crystal, method, result
R-3c Ga2O3(0001) on F-43m CdS(111)A, r2SCAN+rVV10, minimum atom–atom distance between film and substrate 2.25 Å
P4₂/mnm TaO₂(100)/Pnna BiNbO₄(010), r2SCAN+rVV10, minimum atom–atom distance between film and substrate 1.84 Å; interface dipole potential step ΔV 2.71 eV
P4/mmm FePt(001)/Pm-3m BaSnO₃(100), r2SCAN+rVV10, minimum atom–atom distance between film and substrate 1.94 Å; interface dipole potential step ΔV 0.959 eV
P-3m1 ZrTe₂(0001)/I4₁/amd BaCu₂O₂(100), r2SCAN+rVV10, minimum atom–atom distance between film and substrate 2.52 Å; interface dipole potential step ΔV 1.36 eV
Fm-3m Al(100) on Fm-3m BaS(100), r2SCAN+rVV10, minimum atom–atom distance between film and substrate 2.46 Å; interface dipole potential step ΔV 1.97 eV
"C2/m NbAs₂(20-1)/R3m MoS₂(0001), lattice match 2", r2SCAN+rVV10, minimum atom–atom distance between film and substrate 3.07 Å; interface dipole potential step ΔV -0.0664 eV
P6₃/mmc Mg(0001)/P4₂/m La₂Pd₂O₅(110), r2SCAN+rVV10, minimum atom–atom distance between film and substrate 1.90 Å; interface dipole potential step ΔV 0.929 eV
Fm-3m Ag(100)/I-4 InPS₄(100), r2SCAN+rVV10, minimum atom–atom distance between film and substrate 2.60 Å; interface dipole potential step ΔV -1.36 eV